Task: estimate the DFT-r2SCAN result for Cr6AlGe in Pm-3.
Answer: interband imaginary permittivity ε″ at 0.5 eV 73, interband imaginary permittivity ε″ at 0.75 eV 36, interband imaginary permittivity ε″ at 1 eV 22, interband imaginary permittivity ε″ at 1.25 eV 27, interband imaginary permittivity ε″ at 1.5 eV 28 and interband imaginary permittivity ε″ at 2 eV 25

Task: estimate the DFT-r2SCAN result for Al2RuZr in P4/mmm.
Answer: interband ε2 averaged over 800–2500 nm 17

Task: estimate the DFT-r2SCAN result for GaAuCu2 in I-4m2.
Answer: avg. Bader vol. (Cu) 11.8 Å³, avg. Bader vol. (Au) 19.0 Å³ and avg. Bader vol. (Ga) 12.7 Å³

Task: estimate the DFT-r2SCAN result for Co2La6Ge in Immm.
Answer: avg. Bader vol. (La) 28.4 Å³, avg. Bader vol. (Co) 22.7 Å³ and avg. Bader vol. (Ge) 35.4 Å³